DFT results

* CuNiV4O12 (space group P-1), temperature: 600: r2SCAN+U share of the heat-carrying phonons' scattering that is by four-phonon collisions at 600 K by the Boltzmann equation in r2SCAN+U 16.2 %, free path beyond which half of the heat is carried at 600 K by the Boltzmann equation in r2SCAN+U 2.0 nm